Calculated properties

r²SCAN gives S substituting for O in BaRhSbO6 (space group P312) (16.7% S) a total spin magnetic moment of the cell of 2 μB and a largest on-site spin moment of 0.893 μB.
HSE predicts that a neutral Au self-interstitial in gold tin antimonide (AuSnSb) (space group F-43m) (24-atom cell, from the pure elements) (remark: doubtful: it includes the strain energy of another functional's geometry) has an E_form of 0.76 eV.
r²SCAN gives Sb₄As₂SeS₂ (space group C2/m) (remark: doubtful: it relaxed to a cell whose proportions differ from the given one's by over 8%) an E_f of -0.09 eV/atom.
PET-OMat-S (machine-learned potential) predicts that a (0001)-oriented surface of platinum nickel germanide (PtNi₂Ge₄) (space group R-3m) (16.9 Å film) has a surface energy per unit area of 1.06 J/m^2.
HSE gives the (110) surface of TiWMoAl (space group F-43m) (6.6 Å film) (remark: doubtful: it includes the strain energy of another functional's geometry) a surface energy per unit area of 2.46 J/m^2.
TM gives triclinic iridium ditelluride (space group P-1) a N(E) within ~0.4 eV of E_F of 0.419 states/eV per atom.
r2SCAN+rVV10 predicts that double perovskite Sc₂MnNiO₆ (010) (5.3 Å film) (remark: not the ground state) has a total magnetic moment per atom of 0.50 μB/atom.
HSE predicts that In12C2P3N (space group P1) has a computed band-gap energy of 0.00 eV.
GGA-PBEsol predicts that the (311) surface of PtCu3 (space group Pm-3m) (6.6 Å film) has a work function of 4.94 eV.
rev-vdW-DF2 gives hafnium zirconium tantalum selenide (Hf₂ZrTaSe₈) (space group Pm) an atomic volume of 24.0 Å^3/atom.
r²SCAN gives ScNbFeSiGe (space group Cm) an average distance between Si and its 9 nearest neighbours of 2.630 angstrom and an average distance between Ge and its 9 nearest neighbours of 2.648 angstrom.
HSE predicts that Ag substituting for Ni in Ti₂Pt₂NiCuAl₂ (space group P-4m2) (1 in 4) has a N(E) within ~0.4 eV of E_F of 0.373 states/eV per atom.
r²SCAN gives lead tin mercury telluride (Pb₂SnHgTe₄) (space group P2/m) a N(E) within ~0.4 eV of E_F of 0.270 states/eV per atom.
r²SCAN predicts that Si substituting for Sb in titanium nickel antimonide (Ti₂Ni₉Sb) (space group P4/mmm) (1 in 4) has an a-axis length of 3.597 angstrom, a lattice parameter c of 10.77 angstrom, a mean dopant–neighbour distance over the 12 closest atoms of 2.498 angstrom and a lattice volume change on a per-atom basis of -1.537 %.
HSE predicts that the (010) surface of TiNbNi (space group Ima2) (9.1 Å film) (remark: doubtful: it includes the strain energy of another functional's geometry) has a surface energy per unit area of 2.41 J/m^2.
GGA-PBEsol predicts that the (110) surface of Rh2Sn (space group Pnma) (8.4 Å film) has a work function of 4.59 eV.
DFT-LDA gives a neutral Mg vacancy in BaMgAg (space group P4/nmm) (24-atom cell) a N(E) within ~0.4 eV of E_F of 0.701 states/eV per atom.
r²SCAN predicts that ReB2-type ruthenium diboride has an E_f of -0.29 eV/atom.
GGA-PBEsol predicts that BaSr2Ag3O6 (space group C2/m) has a N(E) within ~0.4 eV of E_F of 0.170 states/eV per atom.
MACE-MPA-0 (machine-learned potential) predicts that Ir₄Co₆NiPtAl₄ (space group Fmmm) has an E_f of -0.32 eV/atom.
BEEF-vdW gives a neutral Te self-interstitial in ordered CdSe₀.₈Te₀.₂ (space group I-4) (30-atom cell, from the pure elements) (remark: doubtful: it includes the strain energy of another functional's geometry) an E_form of 2.45 eV.
GGA-PBEsol gives the neutral H interstitial in intermetallic MnGaAl (space group P4₂/mmc) (24-atom cell) a N(E) within ~0.4 eV of E_F of 0.517 states/eV per atom, a spin polarization P close to the Fermi level of 3.61 %, a total spin magnetic moment of the cell of 9.651 μB and a largest on-site spin moment of 1.481 μB.
LDA+U predicts that a (010)-oriented surface of strontium silver chromium telluride (SrAgCrTe₃) (space group P2₁/m) (8.4 Å film) has a total magnetic moment per atom of 0.50 μB/atom.
GGA-PBEsol predicts that a neutral O monovacancy (next to 1 Mn and 2 Sc) in Sc₂MnTeO₈ (space group Cmmm) (24-atom cell) has a total spin magnetic moment of the cell of 7.968 μB and a largest on-site spin moment of 3.256 μB.
r²SCAN gives Li substituting for Zn (4-fold site) in intermetallic Sr₂Zn₃InAl₄ (space group C222) (1 in 9) a substitution energy of -0.09 eV.
MS-PBEl predicts that Hf substituting for Ti in titanium tantalum antimonide (TiTa₂Sb) (space group P4₂/mmc) (1 in 8) has a N(E) within ~0.4 eV of E_F of 0.968 states/eV per atom.
DD-r2SCANH gives Ga4PAs2Sb (space group P-42m) a computed widest DOS gap near the Fermi level E_F of 0.882 eV and a computed E_LUMO − E_HOMO of 0.882 eV.
r²SCAN predicts that a neutral Ru monovacancy in manganese ruthenium arsenide (MnRu₂As) (space group Fm-3m) (32-atom cell) has an average nearest-neighbor outward relaxation at the defect site of -0.103 angstrom and a maximum displacement of a host atom from its unrelaxed position of 0.168 angstrom.
DFT-LDA gives CrZrCN (space group R3m) (remark: not the ground state) a N(E) within ~0.4 eV of E_F of 0.619 states/eV per atom, a spin polarization P close to the Fermi level of 47.97 % and a largest on-site spin moment of 2.163 μB.
r²SCAN gives ordered Mg₀.₄Cd₀.₂Zn₀.₄O (space group I-4m2) an a-axis length of 3.290 angstrom and a lattice parameter c of 23.29 angstrom.
r²SCAN predicts that the (100) surface of FrCuO (space group Cmcm) (12.2 Å film) has a surface energy per unit area of 0.22 J/m^2.
HISS+SOC gives IrF3 (space group R-3c) a computed min. direct gap of 4.239 eV.